When the Ag_Cd defect in tetragonal MgCdSn2As4 (space group No. 82) is calculated with the study of a defect (r2SCAN+rVV10, against HSE06's band edges), the ΔH_f of the defect at E_F = E_VBM + E_g/2 in its most favorable growth limit is 0.74 eV and the defect formation energy E_f (most stable site, E_F at mid-gap, growth conditions favoring the defect) is 0.74 eV.

When interstitial Na in BaMg2O3 (space group Immm) is calculated with the study of a defect (r2SCAN, against HSE06's band edges), the ΔH_f of the defect at E_F = E_VBM + E_g/2 in its most favorable growth limit is 2.46 eV and the interstitial E_f at E_F = E_g/2 (elemental chemical potential) is 2.46 eV.

We ran the study of a defect (r2SCAN, against HSE06's band edges, with one trapped carrier's self-interaction removed) on the H_i defect in trigonal ZrSn2O6 (space group No. 162) and found that its ΔH_f of the defect at E_F = E_VBM + E_g/2 in its most favorable growth limit is -0.17 eV.

When Sb on Te's site in chalcopyrite CuGaTe2 (space group I-42d) is calculated with the study of a defect (r2SCAN+rVV10, against HSE06's band edges), the ΔH_f of the defect at E_F = E_VBM + E_g/2 in its most favorable growth limit is 0.28 eV.

When the Zn_i defect in tetragonal Sr3Ga2O6 (space group No. 139) is calculated with the study of a defect (r2SCAN, against HSE06's band edges), the ΔH_f of the defect at E_F = E_VBM + E_g/2 in its most favorable growth limit is 1.12 eV and the interstitial E_f at E_F = E_g/2 (elemental chemical potential) is 1.09 eV.

We ran the study of a defect (r2SCAN+rVV10, against HSE06's band edges) on the O_i defect in monoclinic Cu2InGaTe2Se2 (space group No. 5) and found that its ΔH_f of the defect at E_F = E_VBM + E_g/2 in its most favorable growth limit is 1.81 eV and its interstitial E_f at E_F = E_g/2 (elemental chemical potential) is -0.91 eV.

When V on W's site in Sr7W4O19 (space group C2/m) is calculated with the study of a defect (r2SCAN, against HSE06's band edges), the ΔH_f of the defect at E_F = E_VBM + E_g/2 in its most favorable growth limit is 0.98 eV.

When interstitial C in Mg2ZrO4 (space group C2/m) is calculated with the study of a defect (r2SCAN, against HSE06's band edges), the ΔH_f of the defect at E_F = E_VBM + E_g/2 in its most favorable growth limit is 4.46 eV and the interstitial E_f at E_F = E_g/2 (elemental chemical potential) is 4.46 eV.

When the H_i defect in tetragonal Ga4GeSb2Se (space group No. 121) is calculated with the study of a defect (r2SCAN, against HSE06's band edges), the ΔH_f of the defect at E_F = E_VBM + E_g/2 in its most favorable growth limit is 1.40 eV.

We ran the study of a defect (r2SCAN, against HSE06's band edges, with one trapped carrier's self-interaction removed) on Na on Al's site in Sr2Al2O5 (space group Ima2) and found that its ΔH_f of the defect at E_F = E_VBM + E_g/2 in its most favorable growth limit is -1.41 eV.

We ran the study of a defect (r2SCAN+rVV10, against HSE06's band edges) on the O_i defect in tetragonal MgHg2Cd2Te5 (space group No. 119) and found that its ΔH_f of the defect at E_F = E_VBM + E_g/2 in its most favorable growth limit is 2.64 eV and its interstitial E_f at E_F = E_g/2 (elemental chemical potential) is -1.45 eV.

We ran the study of a defect (r2SCAN, against HSE06's band edges) on the Al_i defect in orthorhombic MgTa2N4 (space group No. 63) and found that its ΔH_f of the defect at E_F = E_VBM + E_g/2 in its most favorable growth limit is 0.34 eV and its interstitial E_f at E_F = E_g/2 (elemental chemical potential) is -2.28 eV.

When interstitial Li in Hf3GeO8 (space group I-42m) is calculated with the study of a defect (r2SCAN, against HSE06's band edges), the ΔH_f of the defect at E_F = E_VBM + E_g/2 in its most favorable growth limit is 1.62 eV and the Li_i formation energy (E_F at midgap, elemental Li reference) is -0.59 eV.

When S vacancy in monoclinic NaSbS2 (space group C2/c) is calculated with the study of a defect (r2SCAN, against HSE06's band edges), the ΔH_f of the defect at E_F = E_VBM + E_g/2 in its most favorable growth limit is 0.99 eV.

When the F_i defect in rhombohedral AlS (space group No. 160) is calculated with the study of a defect (r2SCAN+rVV10, against HSE06's band edges), the ΔH_f of the defect at E_F = E_VBM + E_g/2 in its most favorable growth limit is 0.22 eV and the interstitial E_f at E_F = E_g/2 (elemental chemical potential) is -4.99 eV.

We ran the study of a defect (r2SCAN, against HSE06's band edges) on the Zn_i defect in cubic In4GeS4 (space group No. 205) and found that its ΔH_f of the defect at E_F = E_VBM + E_g/2 in its most favorable growth limit is 0.32 eV and its interstitial E_f at E_F = E_g/2 (elemental chemical potential) is -0.19 eV.

We ran the study of a defect (r2SCAN, against HSE06's band edges) on Pd on Sc's site in ScAl3N4 (space group Amm2) and found that its ΔH_f of the defect at E_F = E_VBM + E_g/2 in its most favorable growth limit is 3.43 eV.

We ran the study of a defect (r2SCAN, against HSE06's band edges) on the Bi_Sn defect in orthorhombic Ca2SnO4 (space group No. 55) and found that its ΔH_f of the defect at E_F = E_VBM + E_g/2 in its most favorable growth limit is 0.14 eV.

When interstitial O in beta-As2Te3 (space group R-3m) is calculated with the study of a defect (r2SCAN+rVV10, against HSE06's band edges), the ΔH_f of the defect at E_F = E_VBM + E_g/2 in its most favorable growth limit is 1.28 eV and the interstitial E_f at E_F = E_g/2 (elemental chemical potential) is -0.88 eV.

We ran the study of a defect (r2SCAN+rVV10, against HSE06's band edges) on the Co_In defect in orthorhombic In4As3P (space group No. 25) and found that its ΔH_f of the defect at E_F = E_VBM + E_g/2 in its most favorable growth limit is 1.94 eV and its defect formation energy E_f (most stable site, E_F at mid-gap, growth conditions favoring the defect) is 1.94 eV.

When interstitial Al in Zr3N4 (space group Pnma) is calculated with the study of a defect (r2SCAN, against HSE06's band edges), the ΔH_f of the defect at E_F = E_VBM + E_g/2 in its most favorable growth limit is 2.27 eV and the interstitial E_f at E_F = E_g/2 (elemental chemical potential) is -0.20 eV.

We ran the study of a defect (r2SCAN+rVV10, against HSE06's band edges, with one trapped carrier's self-interaction removed) on the Na_Cd defect in tetragonal MgCd2ZnSe4 (space group No. 82) and found that its ΔH_f of the defect at E_F = E_VBM + E_g/2 in its most favorable growth limit is 0.57 eV and its defect formation energy E_f (most stable site, E_F at mid-gap, growth conditions favoring the defect) is 0.57 eV.

We ran the study of a defect (r2SCAN, against HSE06's band edges) on the C_i defect in hexagonal Dy2O3 and found that its ΔH_f of the defect at E_F = E_VBM + E_g/2 in its most favorable growth limit is 5.11 eV and its interstitial E_f at E_F = E_g/2 (elemental chemical potential) is 5.11 eV.

We ran the study of a defect (r2SCAN, against HSE06's band edges, with one trapped carrier's self-interaction removed) on the Mg_i defect in orthorhombic MgF2 (space group No. 60) and found that its ΔH_f of the defect at E_F = E_VBM + E_g/2 in its most favorable growth limit is -1.77 eV and its interstitial E_f at E_F = E_g/2 (elemental chemical potential) is -1.77 eV.